Computed values

| Compound | Space group | Functional | Remark | Formation energy [eV per atom] |
|---|---|---|---|---|
| rhombohedral CuNiTe2 | No. 166 | PBEsol | - | -0.07 |
| orthorhombic BaPbZr2O6 | No. 25 | RPBE | doubtful: it includes the strain energy of another functional's geometry | -2.72 |
| hexagonal Y3Fe3Ge2Si | No. 194 | PBE | - | -0.44 |
| monoclinic YLuSi2O7 | No. 5 | RPBE | doubtful: it includes the strain energy of another functional's geometry | -2.97 |
| CsB3C5 | Amm2 | PBEsol | - | 0.14 |
| rhombohedral Cu2InAlO4 | No. 166 | MACE-MPA-0 (machine-learned potential) | - | -1.64 |
| monoclinic NaMgGa8 | No. 12 | rVV10 | doubtful: it includes the strain energy of another functional's geometry | -0.06 |
| Pb2GeSn | R3m | r2SCAN | doubtful: it includes the strain energy of another functional's geometry | 0.19 |
| rhombohedral NbMoAl10 | No. 148 | PW91 | doubtful: it includes the strain energy of another functional's geometry | -0.24 |
| orthorhombic Cu3In3Sb2 | No. 25 | PBE | - | 0.10 |
| Ni6BSi2 | P-62m | r2SCAN | - | -0.46 |
| orthorhombic Ru2CuNi | No. 47 | LAK | doubtful: it includes the strain energy of another functional's geometry | 0.31 |
| rhombohedral GePbCSn | No. 160 | r²SCAN+rVV10 | doubtful: it includes the strain energy of another functional's geometry | 0.79 |
| BaZrS3 | P63/mmc | PBEsol | doubtful: it includes the strain energy of another functional's geometry | -1.83 |
| Cd2AsCl | P3m1 | PBE+D3(BJ) | - | -0.35 |
| hexagonal La2Ir2I | No. 194 | PBE | - | -1.03 |
| tetragonal ordered Sc0.5Al0.5N | No. 141 | PBE | - | -1.44 |
| tetragonal Sr2RhO4 | No. 139 | r2SCAN | doubtful: it includes the strain energy of another functional's geometry | -2.24 |
| orthorhombic ZrHf2MoSi8 | No. 21 | PET-OMAD-S (machine-learned potential) | - | -0.60 |
| rhombohedral Zr2FeCo3 | No. 166 | MACE-MPA-0 (machine-learned potential) | - | -0.31 |
| AgCuAl2 | P2/m | PET-OMAD-S (machine-learned potential) | - | -0.09 |
| trigonal W2MoReSe8 | No. 156 | PBE+D3(BJ) | - | -0.47 |
| Hf2ZrMoO8 | Amm2 | PBE | - | -3.00 |
| hexagonal AlTaO4 | No. 187 | MACE-MPA-0 (machine-learned potential) | doubtful: it includes the strain energy of another functional's geometry | -2.17 |
| orthorhombic KLaZr2O6 | No. 38 | r2SCAN | - | -3.54 |
| tetragonal AsGa2AlP4 | No. 115 | LDA | - | -0.16 |
| tetragonal BaCaSn2O6 | No. 123 | r2SCAN | doubtful: it includes the strain energy of another functional's geometry | -2.40 |
| rock-salt SnAs | Fm-3m | PBEsol | - | -0.10 |
| hexagonal MgIn2GeO6 | No. 187 | PBE | - | -1.68 |
| orthorhombic BAlNSb | No. 25 | PBE | doubtful: it includes the strain energy of another functional's geometry | 0.04 |
| trigonal Hg6S2Se3Te | No. 156 | vdW-DF2 | doubtful: it includes the strain energy of another functional's geometry | -0.09 |
| monoclinic MnFeB2 | No. 11 | MACE-MPA-0 (machine-learned potential) | - | -0.47 |